Calculated properties

crystal  symmetry  method  result
Ca5Cu2N4  P4/ncc, #130  DFT (r2SCAN)  C11 109 GPa; C12 54.8 GPa; C13 42.2 GPa; C33 155 GPa; C44 29.7 GPa; C66 42.9 GPa
La6In5Sb  Immm  DFT (r2SCAN)  C11 81.7 GPa; C12 50.5 GPa; C13 19.0 GPa; C22 76.1 GPa; C23 44.6 GPa; C33 77.0 GPa
Fe6OF11  P1, #1  r2SCAN+U  C44 32.4 GPa; C55 53.3 GPa; C66 68.5 GPa; C14 3.9 GPa; C15 -1.8 GPa; C16 -1.8 GPa
C40H24F4N2O8Rh2  P-1, #2  r2SCAN+rVV10  C11 37.0 GPa; C12 4.2 GPa; C13 4.7 GPa; C22 14.8 GPa; C23 6.7 GPa; C33 15.9 GPa
CsCe2Cl6  P-31m  r2SCAN+U  C11 21.0 GPa; C12 12.9 GPa; C13 7.7 GPa; C33 8.3 GPa; C44 5.2 GPa; C15 2.1 GPa
PuH2CP2O6  C2/m, #12  DFT (r2SCAN)  C46 6.1 GPa
Ba4Sr2Au  C2/m, #12  DFT (r2SCAN)  C11 20.3 GPa; C12 4.2 GPa; C13 10.4 GPa; C22 21.1 GPa; C23 8.2 GPa; C33 11.2 GPa
RbKGeSeS2  C2/m, #12  r2SCAN+rVV10  C11 37.7 GPa; C12 5.5 GPa; C13 15.5 GPa; C22 47.2 GPa; C23 5.8 GPa; C33 40.8 GPa
CaZr4O9  C2/m, #12  DFT (r2SCAN)  C44 59.5 GPa; C55 87.9 GPa; C66 72.6 GPa; C15 -29.4 GPa; C25 -27.4 GPa; C35 3.2 GPa
CrZrO4  P1, #1  r2SCAN+U  C44 90.3 GPa; C55 62.5 GPa; C66 110 GPa; C14 0.9 GPa; C15 4.9 GPa; C16 1.1 GPa
GaRuF6  R-3, #148  DFT (r2SCAN)  C11 87.0 GPa; C12 0.1 GPa; C13 43.5 GPa; C33 113 GPa; C44 66.3 GPa; C14 -31.8 GPa
Sm2CoGa8  P4/mmm, #123  DFT (r2SCAN)  C11 164 GPa; C12 43.7 GPa; C13 42.9 GPa; C33 162 GPa; C44 48.0 GPa; C66 49.6 GPa
LaPd6Au  P4/mmm, #123  DFT (r2SCAN)  C11 224 GPa; C12 82.0 GPa; C13 120 GPa; C33 169 GPa; C44 48.9 GPa; C66 13.5 GPa
ZrFe2SiC  Cmcm, #63  DFT (r2SCAN)  C11 266 GPa; C12 149 GPa; C13 119 GPa; C22 272 GPa; C23 100 GPa; C33 329 GPa
Ca5Pt2Sb  I4/mcm, #140  DFT (r2SCAN)  C11 77.2 GPa; C12 34.1 GPa; C13 32.3 GPa; C33 47.9 GPa; C44 25.4 GPa; C66 25.6 GPa
Sc3Mg  P4/mmm, #123  DFT (r2SCAN)  C11 103 GPa; C12 12.0 GPa; C13 47.4 GPa; C33 56.8 GPa; C44 55.6 GPa; C66 25.3 GPa